Simulation summary

We ran r2SCAN meta-GGA on a NbPt/a-HfO2 gate stack (remark: a learned potential made the glass) and found that its electrode work function (WF) after interface cleavage is 4.023 eV and its unrelaxed work of adhesion is 2.812 J m-2. When crystalline Ag3Pt on amorphous ZrO2 is calculated with r2SCAN meta-GGA (remark: a learned potential made the glass), the electrode work function (WF) after interface cleavage is 4.685 eV and the unrelaxed work of adhesion is 0.641 J m-2. We ran r2SCAN meta-GGA on a crystalline Ni/a-Al2O3 gate stack (remark: a learned potential made the glass) and found that its electrode work function (WF) after interface cleavage is 4.817 eV and its unrelaxed work of adhesion is 1.545 J m-2. When a crystalline Ni/a-HfSiO4 gate stack is calculated with r2SCAN meta-GGA (remark: a learned potential made the glass), the electrode work function (WF) after interface cleavage is 4.822 eV and the unrelaxed work of adhesion is 0.871 J m-2. We ran r2SCAN meta-GGA on crystalline Mo3Ti on amorphous Al2O3 with 2 O/nm² between them (remark: a learned potential made the glass) and found that its electrode work function (WF) after interface cleavage is 4.687 eV and its unrelaxed work of adhesion is 2.187 J m-2. When a largely disordered NbTl/a-ZrO2 gate stack, with 4.5 O/nm² at the interface is calculated with r2SCAN meta-GGA (remark: a learned potential made the glass), the electrode work function (WF) after interface cleavage is 4.689 eV. When a largely disordered BeW/a-HfSiO4 gate stack, with 2 O/nm² at the interface is calculated with r2SCAN meta-GGA (remark: a learned potential made the glass), the electrode work function (WF) after interface cleavage is 4.616 eV and the unrelaxed work of adhesion is 1.960 J m-2. We ran r2SCAN meta-GGA on a crystalline RhRu/a-Al2O3 gate stack, with 4.5 O/nm² at the interface (remark: a learned potential made the glass) and found that its electrode work function (WF) after interface cleavage is 5.878 eV and its unrelaxed work of adhesion is 1.697 J m-2. We ran r2SCAN meta-GGA on a Sr3Ca/a-Al2O3 gate stack (remark: a learned potential made the glass) and found that its electrode work function (WF) after interface cleavage is 2.585 eV. When a crystalline Tc3Al/a-HfO2 gate stack is calculated with r2SCAN meta-GGA (remark: a learned potential made the glass), the electrode work function (WF) after interface cleavage is 4.736 eV and the unrelaxed work of adhesion is 1.969 J m-2. When a largely disordered Ca3Ru/a-ZrO2 gate stack, with 4.5 O/nm² at the interface is calculated with r2SCAN meta-GGA (remark: a learned potential made the glass), the electrode work function (WF) after interface cleavage is 2.970 eV. When a crystalline Nb3Cr/a-ZrO2 gate stack is calculated with r2SCAN meta-GGA (remark: a learned potential made the glass), the electrode work function (WF) after interface cleavage is 4.367 eV and the unrelaxed work of adhesion is 3.583 J m-2. We ran r2SCAN meta-GGA on Os3Ru on amorphous HfO2 (remark: a learned potential made the glass) and found that its electrode work function (WF) after interface cleavage is 4.747 eV and its unrelaxed work of adhesion is 2.103 J m-2. We ran r2SCAN meta-GGA on a crystalline W3TaN4/a-ZrO2 gate stack, with 7 O/nm² at the interface (remark: a learned potential made the glass) and found that its electrode work function (WF) after interface cleavage is 6.482 eV. When a CdSi3/a-Al2O3 gate stack is calculated with r2SCAN meta-GGA (remark: a learned potential made the glass), the electrode work function (WF) after interface cleavage is 4.378 eV and the unrelaxed work of adhesion is 1.112 J m-2. We ran r2SCAN meta-GGA on a Mo/a-ZrO2 gate stack (remark: a learned potential made the glass) and found that its electrode work function (WF) after interface cleavage is 4.094 eV and its unrelaxed work of adhesion is 2.835 J m-2. We ran r2SCAN meta-GGA on crystalline NbTa on amorphous Al2O3 with 2 O/nm² between them (remark: a learned potential made the glass) and found that its electrode work function (WF) after interface cleavage is 4.666 eV and its unrelaxed work of adhesion is 2.669 J m-2. We ran r2SCAN meta-GGA on a Co3Sc/a-ZrO2 gate stack (remark: a learned potential made the glass) and found that its electrode work function (WF) after interface cleavage is 3.377 eV and its unrelaxed work of adhesion is 3.475 J m-2. We ran r2SCAN meta-GGA on a largely disordered AlCd/a-ZrO2 gate stack, with 7 O/nm² at the interface (remark: a learned potential made the glass) and found that its electrode work function (WF) after interface cleavage is 5.147 eV. When largely disordered Al3Ni on amorphous ZrO2 with 7 O/nm² between them is calculated with r2SCAN meta-GGA (remark: a learned potential made the glass), the electrode work function (WF) after interface cleavage is 4.536 eV. When a Tl3Ag/a-Al2O3 gate stack is calculated with r2SCAN meta-GGA (remark: a learned potential made the glass), the electrode work function (WF) after interface cleavage is 3.465 eV and the unrelaxed work of adhesion is 0.343 J m-2. When a largely disordered PbPt/a-HfO2 gate stack, with 2 O/nm² at the interface is calculated with r2SCAN meta-GGA (remark: a learned potential made the glass), the electrode work function (WF) after interface cleavage is 4.719 eV and the unrelaxed work of adhesion is 1.839 J m-2. We ran r2SCAN meta-GGA on a largely disordered Cd/a-HfO2 gate stack, with 4.5 O/nm² at the interface (remark: a learned potential made the glass) and found that its electrode work function (WF) after interface cleavage is 4.809 eV. We ran r2SCAN meta-GGA on a crystalline Al3Mg/a-Al2O3 gate stack, with 2 O/nm² at the interface (remark: a learned potential made the glass) and found that its electrode work function (WF) after interface cleavage is 3.823 eV and its unrelaxed work of adhesion is 2.133 J m-2. When crystalline W3Al on amorphous Al2O3 with 2 O/nm² between them is calculated with r2SCAN meta-GGA (remark: a learned potential made the glass), the electrode work function (WF) after interface cleavage is 4.898 eV and the unrelaxed work of adhesion is 1.966 J m-2. We ran r2SCAN meta-GGA on a crystalline HfNb/a-HfSiO4 gate stack, with 4.5 O/nm² at the interface (remark: a learned potential made the glass) and found that its electrode work function (WF) after interface cleavage is 3.728 eV and its unrelaxed work of adhesion is 2.478 J m-2. When a largely disordered CaNi/a-Al2O3 gate stack, with 7 O/nm² at the interface is calculated with r2SCAN meta-GGA (remark: a learned potential made the glass), the electrode work function (WF) after interface cleavage is 2.801 eV. When crystalline MoAlC2 on amorphous ZrO2 with 7 O/nm² between them is calculated with r2SCAN meta-GGA (remark: a learned potential made the glass), the electrode work function (WF) after interface cleavage is 5.316 eV. When a crystalline MoWN2/a-ZrO2 gate stack, with 7 O/nm² at the interface is calculated with r2SCAN meta-GGA (remark: a learned potential made the glass), the electrode work function (WF) after interface cleavage is 5.144 eV. We ran r2SCAN meta-GGA on a Mo3Tc/a-HfO2 gate stack (remark: a learned potential made the glass) and found that its electrode work function (WF) after interface cleavage is 4.076 eV and its unrelaxed work of adhesion is 2.709 J m-2. We ran r2SCAN meta-GGA on a Zr3Y/a-Al2O3 gate stack (remark: a learned potential made the glass) and found that its electrode work function (WF) after interface cleavage is 2.889 eV and its unrelaxed work of adhesion is 4.145 J m-2. We ran r2SCAN meta-GGA on a RuSb/a-ZrO2 gate stack (remark: a learned potential made the glass) and found that its electrode work function (WF) after interface cleavage is 4.500 eV and its unrelaxed work of adhesion is 0.166 J m-2.